First-principles data

MgHg2S3 [Cc], +1.2% uniaxial strain along [010] by HSE06 -> lattice constant a 7.096 Å, lattice constant b 12.51 Å, lattice constant c 7.119 Å, density 5.805 g/cm³, mean distance to the nearest neighbour 2.492 Å, shortest distance from Hg to its first shell of neighbours 2.562 Å
Cd2HgBeS4 [#25] by HSE06 -> lowest optical phonon at the zone centre (negative if imaginary) 35.56 cm⁻¹
SrAlInSnO6 [#146], under biaxial strain of +2% in the (11-20) plane, other dimensions fixed by PBEsol -> computed smallest direct gap 2.779 eV
InGa2Al2N5 [R3m] by PBEsol (remark: without LO-TO splitting) -> top optical phonon 803 cm-1
SrOsIrSe6 [P312] by HSE06 -> density of states within about 0.2 eV of the Fermi level 0.329 states/eV per atom, shear modulus (Hill average) 37.65 GPa, Young's modulus (Hill average) 98.45 GPa, elastic constant C11 155.9 GPa, elastic constant C12 84.31 GPa, elastic constant C13 57.08 GPa
Zr2PtSi2 [#127] by PET-OMat-S (machine-learned potential) -> energy of formation -1.03 eV/atom
LaTi5Al4 [#123] by PBEsol -> volume 17.5 Å³/atom
Al5N2Sb2P [#8] by r2SCAN -> density of states within about 0.4 eV of the Fermi level 0.165 states/eV per atom, highest zone-centre vibration of the computed cell 636.2 cm⁻¹
akimotoite (MgSiO3) [R-3], +0.75% uniaxial strain along [1-100] by mBJ -> computed smallest direct gap 8.159 eV; vs measured: unstrained MgSiO3 (enstatite, Pbca): band gap = 8.8 eV (300 K, normal-incidence specular reflectance)
Hf3ZrSn2 [P-4m2], -1.5% biaxial strain in the (001) plane by SCAN+rVV10 -> density of states within about 0.2 eV of the Fermi level 0.603 states/eV per atom, energy relative to the unstrained cell 4.645 meV/atom, mean in-plane stress, positive in tension -2.462 GPa
chalcopyrite copper gallium diselenide, uniaxial strain ε = +1.6% along [100] by HSE06 -> lowest optical phonon at the zone centre (negative if imaginary) 63.41 cm⁻¹
Sc2InAlN4 [#6], uniaxial strain ε = +2% along [010] by HSE06 -> computed smallest direct gap 3.223 eV
MgNb2Ti [#123] by HISS+SOC -> computed band gap 0.00 eV
HfZrTiTe6 [P3m1] by rVV10 -> bulk modulus 31 GPa
BaLaPd2P2 [#164] by HSE06 -> lowest optical phonon at the zone centre (negative if imaginary) 68.23 cm⁻¹
Hg5ZnS5Te [#8], with the lattice vectors of Pb5ZnS5Te by r2SCAN (remark: without LO-TO splitting) -> top optical phonon 312 cm-1
Mg4La2Zn3Hg [#38] by PET-OMat-S (machine-learned potential) -> energy of formation -0.28 eV/atom
InBiO2 [P63/mmc], -1.2% biaxial strain in the (11-20) plane by r2SCAN -> density of states within about 0.2 eV of the Fermi level 0.130 states/eV per atom, energy relative to the unstrained cell 2.964 meV/atom, mean in-plane stress, positive in tension -2.315 GPa
cesium dichlorobromide [#166] by HSE06 -> computed band gap 3.89 eV
Sn2PdTeS4Se [#1] by LDA (remark: doubtful) -> mean electron mass 0.79 m_e
Zr4Ta4AgAu3 [#107] by HSE06 -> computed band gap 0.00 eV
Mg2GeSe4 [#121] by HSE06 -> mean electron mass 0.71 m_e
InAlPAs [#25] by LDA -> volume 23.5 Å³/atom
Ti4ZnC2S [P-6m2], on the lattice of V4ZnC2S by r2SCAN -> computed band gap 0.00 eV
K2YRuO6 [Fm-3m] by PBEsol -> Poisson's ratio (Hill average) 0.272, longitudinal speed of sound in a polycrystal 7.101 km/s, transverse speed of sound in a polycrystal 3.971 km/s, elastic Debye temperature 549.8 K
FeIr2Mg3 [#123] by MACE-MPA-0 (machine-learned potential) (remark: not the ground state) -> volume 15.2 Å³/atom
La6Zn4AlIn [#139] by PBEsol -> density of states within about 0.4 eV of the Fermi level 0.912 states/eV per atom, shear modulus (Hill average) 25.05 GPa, Young's modulus (Hill average) 64.85 GPa, elastic constant C11 97.20 GPa, elastic constant C12 14.57 GPa, elastic constant C13 45.20 GPa
MgHg2ZnS4 [#121] by BEEF-vdW -> volume 24.6 Å³/atom
TaAu3 [#129] by HSE06 -> computed band gap 0.00 eV
Cs2TlPO4 [#44] by r²SCAN+D3(BJ)-ATM -> mean electron mass 0.93 m_e
Mn3Pb [Cmcm] by PBEsol -> density 11.00 g/cm³, mean distance to the nearest neighbour 2.477 Å, lattice constant a 5.513 Å, lattice constant b 9.549 Å, lattice constant c 4.266 Å, mean distance from the Mn site to its 12 nearest neighbours 2.692 Å
Al3AsSb2 [#119], (001) biaxial strain, ε = -3.6% by TPSS -> volume 26.5 Å³/atom